{"compound": "In4TeSe5", "space_group": "P1, no. 1", "method": "DFT (r2SCAN)", "K0 [GPa]": 23}
{"compound": "CuCr2O6(OH)2", "space_group": "P21/c, no. 14", "method": "r²SCAN+U+rVV10", "K0 [GPa]": 27}